[r2SCAN+rVV10//rev-vdW-DF2] reaction Rh(hfac)(CO)2* → Rh(CO)2* + hfac* on Rh(111) precovered with 2.5 I per nm², 1.57 nm² cell, hfac: hexafluoroacetylacetonate (remark: the same calculation in rev-vdW-DF2 missed its lab check on clean surfaces' barriers; a ligand is bound by another atom than usual; the barrier may be too high, as the path starts above the reactants' lowest state; the slab's lower magnetic state isn't used): reverse activation barrier from the separately adsorbed products = 1.26 eV
[r2SCAN ΔSCF on r2SCAN+rVV10 geometries] bare anatase-phase TiO2 (101) substrate, Cl atom (bonded to Cl, and to Ti of the surface) of intact adsorbed Cl2, adsorption density 0.86 nm⁻² (remark: its lab check passed, but had no case like this; less sure, as electrons probably drifted into a level that the hole pulls down): Cl 2p3/2 core ionization energy (relative to the vacuum level of the surface with no adsorbate, calibrated using one experimental peak) = 206.70 eV
[PBEsol ΔSCF on r2SCAN+rVV10 geometries] bare Cu(111), surface Cu atom (bonded to 9 Cu, and to N of the adsorbate; 0.3 Å above the adsorbate-free surface's top heavy atom; one of 3 alike) beside intact adsorbed Mo(NtBu)2(NMe2)2, coverage 0.67 per nm² (remark: its lab check passed, but had no case like this): EB(Cu 2p3/2) (EF = 0, calibrated to one experimental line) = 932.69 eV, Cu 2p3/2 binding energy shift relative to the substrate peak = -0.12 eV
[rev-vdW-DF2] Si(110) covered with hydrogen except at the reacting site, band of the bend of SiH bonded to three Si (4 modes per cell) beside the reacting site before the step BH3(g) → BH2* + H* (at two bonded surface atoms (bare Si and bare Si)), cell area 1.3 nm²: intensity-weighted average harmonic wavenumber = 602 cm-1